At the DFT (PBEsol) level, Ta on the Hf site (TaHf) in trigonal Ge2Hf (P3212) (1 out of 9) shows an average DOS within approximately ±0.4 eV of the Fermi level of 0.339 states/eV per atom. At the DFT (PBEsol) level, Au on the Ni site (AuNi) in cubic Cr3Ni (Pm-3n) (1 out of 8) shows an average DOS within approximately ±0.4 eV of the Fermi level of 1.342 states/eV per atom. According to LAK, a neutral O interstitial in TaPd6Al (P4/mmm) (32-atom cell) has an average DOS within approximately ±0.4 eV of the Fermi level of 0.264 states/eV per atom. According to DFT (r2SCAN), orthorhombic AlCo5MoPt (Amm2) (remark: doubtful) has an average DOS within approximately ±0.4 eV of the Fermi level of 0.921 states/eV per atom, a spin polarization around the Fermi energy of -37.43 % and a largest local magnetic moment (spin contribution) of 1.446 μ_B. According to MS-B86bl, Al substituting for Cu in L12 AuCu3 (Pm-3m) (1 in 24) (remark: doubtful) has an average DOS within approximately ±0.4 eV of the Fermi level of 0.304 states/eV per atom. At the DFT (r2SCAN) level, rhombohedral C8MoSi5W2 (R3m) shows an average DOS within approximately ±0.4 eV of the Fermi level of 0.311 states/eV per atom. According to r2SCAN+SOC, Sb on the Si site (SbSi) (6-fold site) in hexagonal MoSiTa (P-62m) (1 out of 9) has an average DOS within approximately ±0.4 eV of the Fermi level of 0.325 states/eV per atom. According to DFT (LDA), a neutral C interstitial in LaCoC (P42/mmc) (24-atom cell) has an average DOS within approximately ±0.4 eV of the Fermi level of 0.645 states/eV per atom. At the DFT (r2SCAN) level, rhombohedral C4HfNbV2 (R3m) shows an average DOS within approximately ±0.4 eV of the Fermi level of 0.391 states/eV per atom. According to SG4, Mg on the Zn site (MgZn) in rhombohedral NSr3Zn (R-3m) (1 out of 7) has an average DOS within approximately ±0.4 eV of the Fermi level of 0.774 states/eV per atom. According to DFT (r2SCAN), Zn on the Mn site (ZnMn) in orthorhombic Co5Mn2Ni (Cmmm) (1 out of 8) has an average DOS within approximately ±0.4 eV of the Fermi level of 0.896 states/eV per atom, a spin polarization around the Fermi energy of -37.45 %, a total spin moment per cell of 58.6 μ_B and a largest local magnetic moment (spin contribution) of 3.268 μ_B. At the vdW-DF2 level, monoclinic Co2In2La3Y (Cm) shows an average DOS within approximately ±0.4 eV of the Fermi level of 0.757 states/eV per atom. At the DFT (PBEsol) level, S substituting for N (next to 2 Hf, 2 Ti and 2 Zr) in HfZr2TiN2 (Amm2) (1 in 8) shows an average DOS within approximately ±0.4 eV of the Fermi level of 0.495 states/eV per atom. At the HISS level, hexagonal FeNi2 (P-62m) (remark: doubtful: the cell isn't fully relaxed) shows an average DOS within approximately ±0.4 eV of the Fermi level of 0.253 states/eV per atom, a spin polarization around the Fermi energy of -11.61 % and a largest local magnetic moment (spin contribution) of 3.452 μ_B. At the DFT (LDA) level, orthorhombic AlGe3Ni2 (C2221) shows an average DOS within approximately ±0.4 eV of the Fermi level of 0.277 states/eV per atom. At the hybrid DFT (HSE06) level, Zn on the Ga site (ZnGa) in CGaNb2 MAX phase (P63/mmc) (1 out of 8) shows an average DOS within approximately ±0.4 eV of the Fermi level of 0.321 states/eV per atom. According to DFT (PBEsol), ZrPdIn2 (P4/mmm) has an average DOS within approximately ±0.4 eV of the Fermi level of 0.450 states/eV per atom. At the hybrid DFT (HSE06) level, Sb substituting for Bi (9-fold site) in Sr5Bi3O (Fmmm) (1 in 12) shows an average DOS within approximately ±0.4 eV of the Fermi level of 0.105 states/eV per atom. At the BLYP level, Co on the Fe site (CoFe) in monoclinic FeIrPt6 (C2/m) (1 out of 4) shows an average DOS within approximately ±0.4 eV of the Fermi level of 1.010 states/eV per atom, a spin polarization around the Fermi energy of -2.36 %, a total spin moment per cell of 16.7 μ_B and a largest local magnetic moment (spin contribution) of 3.113 μ_B. At the DFT (r2SCAN) level, N on the S site (N_{S}) (4-fold site) in hexagonal Ag2S6TeV3 (P-62m) (doped with 16.7% nitrogen) shows an average DOS within approximately ±0.4 eV of the Fermi level of 0.491 states/eV per atom. At the hybrid DFT (HSE06) level, FeCo6P4 (P-6m2) (remark: not the ground state) shows an average DOS within approximately ±0.4 eV of the Fermi level of 0.189 states/eV per atom, a spin polarization around the Fermi energy of 21.92 % and a largest local magnetic moment (spin contribution) of 3.249 μ_B. At the vdW-DF level, Mn on the Cr site (MnCr) in trigonal Cr2O6Y (P-31m) (1 out of 6) shows an average DOS within approximately ±0.4 eV of the Fermi level of 0.426 states/eV per atom, a spin polarization around the Fermi energy of 99.85 %, a total spin moment per cell of 10 μ_B and a largest local magnetic moment (spin contribution) of 2.541 μ_B. According to DFT (PBEsol), Zr on the La site (ZrLa) in rhombohedral FeLa (R-3m) (1 out of 14) has an average DOS within approximately ±0.4 eV of the Fermi level of 1.210 states/eV per atom, a spin polarization around the Fermi energy of -7.10 %, a total spin moment per cell of 15.37 μ_B and a largest local magnetic moment (spin contribution) of 1.173 μ_B. At the r2SCAN+rVV10 level, Fe substituting for Co in Ti2CoIn (P-1) (1 in 6) (remark: doubtful: the average over energy may be far from the value at the Fermi level itself, and can even change the other way) shows an average DOS within approximately ±0.4 eV of the Fermi level of 0.784 states/eV per atom. According to SOGGA, cubic Cr3Pd (Pm-3n) has an average DOS within approximately ±0.4 eV of the Fermi level of 1.349 states/eV per atom. According to r2SCAN+SOC, orthorhombic Mg2Rh3Si (Cmmm) has an average DOS within approximately ±0.4 eV of the Fermi level of 0.231 states/eV per atom. According to vdW-DF-C09, hexagonal GaNiV (P-6m2) has an average DOS within approximately ±0.4 eV of the Fermi level of 0.992 states/eV per atom. At the hybrid DFT (HSE06) level, Ge on the Si site (GeSi) (site 1 of 2) in orthorhombic Hf2MoPtSi2 (Pmc21) (1 out of 8) shows an average DOS within approximately ±0.4 eV of the Fermi level of 0.417 states/eV per atom. At the BEEF-vdW level, La on the Sr site (LaSr) (12-fold site) in monoclinic Ba11Sr3 (C2/m) (1 out of 6) shows an average DOS within approximately ±0.4 eV of the Fermi level of 1.885 states/eV per atom. At the DFT (r2SCAN) level, Li on the Cu site (LiCu) in γ-CuTi (doped with 5% lithium) shows an average DOS within approximately ±0.4 eV of the Fermi level of 0.569 states/eV per atom. According to DFT (PBEsol), the neutral Te vacancy (VTe) (next to 3 Pb and 3 Sn) in monoclinic CdPb3Sn2Te6 (Pm) (24-atom supercell) has an average DOS within approximately ±0.4 eV of the Fermi level of 0.196 states/eV per atom. At the DFT (LDA) level, orthorhombic Cu2MgO3 (Pmmn) shows an average DOS within approximately ±0.4 eV of the Fermi level of 0.363 states/eV per atom.